DFT results

With r2SCAN meta-GGA, we obtain for the (001) facet of Zr2IrP (P21/m) (21.2 Å slab) a work function of 2.3 eV.
Calculations on a sheet of CrS2 (R3m) (2 layers) with DFT-LDA yield a hole mass (harmonic mean over directions) of 2.973 m_e.
Calculations on a substitutional carbon impurity at the nitrogen site (next to 3 Ta and 3 Ti) in Ti2TaW2N5 (P3m1) (substitution level 1/20) with PET-MAD-S 1.6 (machine-learned potential) yield a substitution energy of 2.2 eV.
With HSE06 hybrid DFT, we obtain for the (11-20) facet of SrTiSn3 (P63/mmc) (13.8 Å slab) (remark: doubtful: it includes the strain energy of another functional's geometry) a surface energy of 1.0 J/m².